First-principles data

NbTaHfC3 in P3m1, No. 156, Zr at the Nb position, 1 in 4; PBE; lattice constant a 3.218 Å; lattice constant c 7.886 Å; mean distance from the doped site to its 6 nearest neighbours 2.298 Å; change in volume per atom 1.117 %